Calculated properties

With DFT-r2SCAN, we obtain for a $\mathrm{Al_{Pb}}$ center (6-fold site) in Rh$_{3}$Pb$_{2}$Se$_{2}$ (space group R-3m) (substituted fraction x = 1/8) a unit-cell parameter a of 5.761 angstrom, a c-axis lattice parameter of 14.44 angstrom, a ⟨d$_{NN}$⟩ (dopant site, 6-fold coordination) of 2.731 angstrom and a volume change per atom of -1.772 %. With DFT-PBEsol, we obtain for Mg$_{2}$GeSiO$_{6}$ (space group Cc) a unit-cell parameter a of 10.30 angstrom, a lattice parameter b of 8.838 angstrom, a c-axis lattice parameter of 5.405 angstrom, a density of 3.586 g/cm³, an average nearest-neighbor distance ⟨d$_{NN}$⟩ of 1.747 angstrom and a lattice angle β of the conventional cell of 112.6 deg.